DFT results

| Crystal | Symmetry | Case | Functional | Calculated band gap [eV] |
|---|---|---|---|---|
| Au2Ga5 | - | thin film exposing the (001) face, roughly 10 angstroms thick, using the ordered phase's crystallographic axes, outermost gold atoms replaced by silver | HISS | 0.00 |
| Ge2LaMgPd2 | P-3m1 | - | HSE06 | 0.00 |
| As3Ga2In3P2 | Cm | (010) facet, d_slab = 6.2 Å | HISS | 1.21 |
| Cs4CrS4 | I-42m | - | r²SCAN | 1.23 |
| Mg5Sc3 | I4/mmm | (100) facet, d_slab = 5.0 Å | r²SCAN | 0.00 |
| Al3Nb2Ru6Ti | Immm | (001) facet, d_slab = 12.9 Å | HSE12s | 0.00 |
| In2Te | C2/m | (001) facet, d_slab = 12.6 Å | r²SCAN | 0.00 |
| BaCuAs | P213 | (001) surface, 6.6 Å film | HSE06 | 1.24 |